Calculated properties

A substitutional Zr impurity at the Hf site (Zr(Hf)) in ordered Hf0.2Ti0.8C [R-3m] (sublattice concentration 1/4) was studied in HISS, where its DOS within ~0.4 eV of E_F equals 0.086 states/eV per atom.
Within GGA-PBEsol, a substitutional Sr impurity at the La site (Sr(La)) in Al4NiLa2Ge2 [I4/mmm] (sublattice concentration 1/8) (remark: doubtful: it relaxed to a cell whose proportions differ from the given one's by over 8%) is found to have a DOS within ~0.4 eV of E_F of 0.445 states/eV per atom.
Within GGA-PBEsol, In7Pd2Ca [I4/mmm] is found to have a DOS within ~0.4 eV of E_F of 0.368 states/eV per atom.
Within BEEF-vdW, a substitutional Zn impurity at the Ti site (Zn(Ti)) in AgTi2 [I4/mmm] (sublattice concentration 1/18) is found to have a DOS within ~0.4 eV of E_F of 0.793 states/eV per atom.
A substitutional As impurity at the Bi site (As(Bi)) in Bi3Ca5 [P63/mcm] (sublattice concentration 1/12) was studied in r2SCAN+SOC, where its DOS within ~0.4 eV of E_F equals 0.276 states/eV per atom.
Within HSE12s, a substitutional Al impurity at the Si site (Al(Si)) (next to 2 Hf, 2 Mo and 2 Pt) in Pt4MoHfSi6 [Pm] (sublattice concentration 1/12) is found to have a DOS within ~0.4 eV of E_F of 0.245 states/eV per atom.
A neutral Pt vacancy in Ir3Pt [P4/mmm] (48-atom cell) was studied in HSE12, where its DOS within ~0.4 eV of E_F equals 0.714 states/eV per atom.
Mn substituting for Al in MoSi2-type Au2Al [I4/mmm] (1 in 9) was studied in GGA-PBEsol, where its DOS within ~0.4 eV of E_F equals 0.254 states/eV per atom, its electron spin polarization in an energy window around E_F equals 3.71 %, its net spin magnetic moment per cell equals 3.874 Bohr magnetons and its largest on-site spin moment equals 3.840 Bohr magnetons.
Within GGA-PBEsol, a neutral Cu monovacancy (V(Cu)) in Al3Cu2Ti5 [P-1] (30-atom supercell) is found to have a DOS within ~0.4 eV of E_F of 0.962 states/eV per atom.
Within HSE, a neutral Co vacancy (site 7 of 13) in Co13Pd [Cm] (42-atom cell) (remark: doubtful: the run may have ended in a false, metastable or unconverged electronic or spin state) is found to have a DOS within ~0.4 eV of E_F of 0.278 states/eV per atom, an electron spin polarization in an energy window around E_F of -31.79 %, a net spin magnetic moment per cell of 74.48 Bohr magnetons and a largest on-site spin moment of 2.186 Bohr magnetons.
Within r²SCAN, Hg substituting for Zn in CrPd6Zn [Pmmm] (1 in 4) is found to have a DOS within ~0.4 eV of E_F of 0.917 states/eV per atom, a net spin magnetic moment per cell of 0.004 Bohr magnetons and a largest on-site spin moment of 3.435 Bohr magnetons.
Within GGA-PBEsol, a substitutional Bi impurity at the Si site (Bi(Si)) in hexagonal pentaniobium trisilicide (sublattice concentration 1/12) is found to have a DOS within ~0.4 eV of E_F of 0.624 states/eV per atom.
IrMoSi [Pnma] was studied in HISS, where its DOS within ~0.4 eV of E_F equals 0.308 states/eV per atom.
Within GGA-PBEsol, a neutral Mn-on-Co antisite (Mn(Co)) (next to 2 Co and 10 Mn) in Co3Mn5 [Cmmm] (32-atom supercell) (remark: doubtful) is found to have a DOS within ~0.4 eV of E_F of 1.242 states/eV per atom, an electron spin polarization in an energy window around E_F of 20.50 %, a net spin magnetic moment per cell of 6.433 Bohr magnetons and a largest on-site spin moment of 1.575 Bohr magnetons.
Within r2SCAN+SOC, a substitutional Hf impurity at the W site (Hf(W)) in Co2CrW [P4/mmm] (sublattice concentration 1/8) is found to have a DOS within ~0.4 eV of E_F of 0.841 states/eV per atom.
Within DFT-LDA, Al13Ba7 [P-3m1] is found to have a DOS within ~0.4 eV of E_F of 0.485 states/eV per atom.
Within rev-vdW-DF2, a substitutional Sn impurity at the In site (Sn(In)) in InAg3 [P63/mmc] (sublattice concentration 1/6) is found to have a DOS within ~0.4 eV of E_F of 0.316 states/eV per atom.
Zn substituting for Pt in Ti2Pt3Cu3 [R32] (1 in 12) was studied in r²SCAN, where its DOS within ~0.4 eV of E_F equals 0.317 states/eV per atom.
InTi2ScC [P2/m] was studied in r²SCAN, where its DOS within ~0.4 eV of E_F equals 0.651 states/eV per atom.
Within rMS-RPBEl, IrGe4 [P3121] is found to have a DOS within ~0.4 eV of E_F of 0.235 states/eV per atom.
Fe substituting for Ir in Ir2Co3 [I4/mmm] (1 in 10) was studied in r²SCAN (remark: doubtful: it relaxed to a cell whose proportions differ from the given one's by over 8%), where its DOS within ~0.4 eV of E_F equals 1.050 states/eV per atom, its electron spin polarization in an energy window around E_F equals -42.30 %, its net spin magnetic moment per cell equals 35.66 Bohr magnetons and its largest on-site spin moment equals 3.248 Bohr magnetons.
A substitutional Pb impurity at the Sb site (Pb(Sb)) in Pt5Mg2Sb [Pbam] (sublattice concentration 1/4) was studied in GGA-PBEsol, where its DOS within ~0.4 eV of E_F equals 0.331 states/eV per atom.
Within r2SCAN+SOC, a neutral N monovacancy (V(N)) in GaRuSr2N [P4/mmm] (30-atom supercell) is found to have a DOS within ~0.4 eV of E_F of 0.570 states/eV per atom.
Within SOGGA11, a substitutional Si impurity at the In site (Si(In)) (site 2 of 2) in In3AgTi12 [P4/mmm] (sublattice concentration 1/6) is found to have a DOS within ~0.4 eV of E_F of 1.353 states/eV per atom.
Within HSE, a neutral C interstitial defect (C(i)) in Al5Co2Ti [I4/mmm] (32-atom supercell) is found to have a DOS within ~0.4 eV of E_F of 0.233 states/eV per atom.
Within HSE12, Fe substituting for Mn (14-fold site) in Mn4Co5Ni [P4/mmm] (25% Fe) (remark: doubtful: the cell isn't fully relaxed) is found to have a DOS within ~0.4 eV of E_F of 0.229 states/eV per atom, an electron spin polarization in an energy window around E_F of -3.48 %, a net spin magnetic moment per cell of 24.8 Bohr magnetons and a largest on-site spin moment of 4.014 Bohr magnetons.
Within r²SCAN, GaPt3Sr2Si4 [P-4m2] is found to have a DOS within ~0.4 eV of E_F of 0.349 states/eV per atom.
Within r2SCAN+SOC, a neutral C interstitial defect (C(i)) in SnZn2Pt9 [P4/mmm] (24-atom supercell) is found to have a DOS within ~0.4 eV of E_F of 0.496 states/eV per atom.
A substitutional La impurity at the Ba site (La(Ba)) (12-fold site) in Ba4As [R-3m] (sublattice concentration 1/28) was studied in TM, where its DOS within ~0.4 eV of E_F equals 1.375 states/eV per atom.
Within sX-LDA, a neutral Pt monovacancy (V(Pt)) in PdPt4MgSb [P4/mmm] (28-atom supercell) is found to have a DOS within ~0.4 eV of E_F of 0.269 states/eV per atom.
A sheet of MoTaS2Se2 was studied in GGA-PBEsol, where its DOS within ~0.4 eV of E_F equals 0.521 states/eV per atom.
Within r²SCAN, a neutral Co monovacancy (V(Co)) (8-fold site) in Ga3Co2Fe3 [R3m] (48-atom supercell) (remark: doubtful) is found to have a DOS within ~0.4 eV of E_F of 0.690 states/eV per atom, an electron spin polarization in an energy window around E_F of -1.84 %, a net spin magnetic moment per cell of 1.141 Bohr magnetons and a largest on-site spin moment of 2.939 Bohr magnetons.